First-principles data

- Nb4PTe4 (Pbam): r2SCAN+rVV10 compression modulus 28 GPa
- WRuOs6 (P-6m2, #187): r2SCAN compression modulus 400 GPa
- Sr2LaO3 (I4/mmm, #139): PBEsol compression modulus 108 GPa
- skutterudite LaFe3CoSb12 (R-3, #148): r2SCAN compression modulus 96 GPa
- Pt2VO6 (P2/m, #10): r2SCAN+U compression modulus 188 GPa
- KRhSe2 (R-3m, #166): r2SCAN+rVV10 compression modulus 62 GPa
- Rb2TeSeS (Cc, #9): r2SCAN+rVV10 compression modulus 19 GPa
- Sc6AlB8O3 (P-3m1): r2SCAN compression modulus 193 GPa